Within LDA, the point defect Ti_Ca (next to 12 Au and 2 Ca) in Ca2Au3Bi (P6/mmm, No. 191) (1-in-12 replacement) (remark: doubtful: it includes the strain energy of another functional's geometry) is found to have an energy of substitution of 1.92 eV.
Within vdW-DF-cx, the point defect Mo_Sb (3-fold site) in Sb2AsS2 (C2/m, No. 12) (1-in-12 replacement) (remark: doubtful: it includes the strain energy of another functional's geometry) is found to have an energy of substitution of 1.64 eV.
The point defect Mo_V (site 2 of 3) in Ba5V5O14 (P-3m1, No. 164) (1-in-5 replacement) was studied in GGA-PBEsol (remark: doubtful), where its energy of substitution equals 2.02 eV.
As substituting for Nb in fergusonite YNbO4 (C2/c) (1 in 4) was studied in TPSS (remark: doubtful: it includes the strain energy of another functional's geometry), where its energy of substitution equals 4.41 eV.
The point defect Al_Ge (site 3 of 3) in SnGe3SeTe3 (Cm, No. 8) (1-in-18 replacement) was studied in r2SCAN+SOC (remark: doubtful: it includes the strain energy of another functional's geometry), where its energy of substitution equals -0.18 eV.
The point defect Sn_P (4-fold site) in MgP2 (Cmce, No. 64) (1-in-24 replacement) was studied in HSE (remark: doubtful: it includes the strain energy of another functional's geometry), where its energy of substitution equals 1.97 eV.
Within r²SCAN, the point defect H_F in K3SeO4F (I4/mcm, No. 140) (1-in-4 replacement) is found to have an energy of substitution of 5.26 eV.
Within r²SCAN, Ga substituting for Cd in Mg3CdS4 (P-43m) (1 in 8) is found to have an energy of substitution of 1.48 eV.
Within GGA-PBEsol, the point defect Pb_Au in RbKAuP (P2_1/m, No. 11) (1-in-8 replacement) (remark: doubtful) is found to have an energy of substitution of 1.59 eV.
Within WC, In substituting for Nb in rhombohedral KNbO3 (R3m) (1 in 7) (remark: doubtful: it includes the strain energy of another functional's geometry) is found to have an energy of substitution of 8.00 eV.
The point defect Br_S (site 2 of 3) in pentavanadium octasulfide (C2/m, No. 12) (1-in-16 replacement) was studied in vdW-DF2 (remark: doubtful: it includes the strain energy of another functional's geometry), where its energy of substitution equals 0.24 eV.
The point defect Mo_Zr in ZrNbRu2 (P4/mmm, No. 123) (1-in-8 replacement) was studied in r²SCAN, where its energy of substitution equals 1.00 eV.